Simulation summary

* ZnPbTi4N2 [P-6m2, hexagonal]: HSE06 N(E) within ~0.2 eV of EF 0.449 states/eV per atom
* W2Fe3Si [P63/mmc], spins 120° order: PBEsol net magnetic moment μ 0.00 μ_B/atom
* TiPd2CoSi4 [Pm, monoclinic]: PET-OMat-S (machine-learned potential) Voigt–Reuss–Hill shear modulus 45.56 GPa, polycrystalline Young's modulus (Hill) 122.0 GPa, Poisson's ratio (Voigt–Reuss–Hill average) 0.339, polycrystalline longitudinal elastic wave velocity vl 5.404 km s⁻¹, aggregate shear-wave velocity VS 2.669 km s⁻¹, θD from elastic constants 369.9 K
* Ta4ReSe10 [Cm, monoclinic]: vdW-DF-cx N(E) within ~0.4 eV of EF 0.434 states/eV per atom
* V7Cu [I4/mmm, tetragonal]: MACE-MPA-0 (machine-learned potential) elastic tensor component C44 42.67 GPa, Poisson's ratio (Voigt–Reuss–Hill average) 0.367, polycrystalline longitudinal elastic wave velocity vl 5.738 km s⁻¹, aggregate shear-wave velocity VS 2.631 km s⁻¹, θD from elastic constants 374.5 K
* C12H10Cl2ZnN2O4 [P-1, triclinic], uniaxial strain ε = +1.5% along [100]: rVV10 calculated VBM–CBM gap 2.29 eV
* Ir3Au [I4/mmm, tetragonal]: MACE-MPA-0 (machine-learned potential) cell volume per atom 14.9 A^3/atom
* RaSrSTe [R3m]: r²SCAN reciprocal of the direction-averaged inverse hole effective mass 0.533 m_0, Voigt–Reuss–Hill shear modulus 21.77 GPa, polycrystalline Young's modulus (Hill) 54.67 GPa, elastic tensor component C11 62.05 GPa, elastic tensor component C12 21.71 GPa
* Ag2CoSiTe4 [I-42m, tetragonal], +2.4% (001) biaxial strain: HSE06 calculated VBM–CBM gap 0.83 eV
* VFeIrNi [Pmmm]: HLE17 (remark: doubtful) N(E) within ~0.2 eV of EF 0.665 states/eV per atom, average band velocity magnitude at EF 3.922 10⁵ m/s, spin polarisation of the electronic states near the Fermi level -54.38 %, highest spin moment of any atom 2.854 Bohr magnetons
* TiPtPb [F-43m, cubic]: SCAN E_f -0.80 eV per atom
* Pb4Po3Te [Pm-3m, cubic]: HSE06 cell volume per atom 36.2 A^3/atom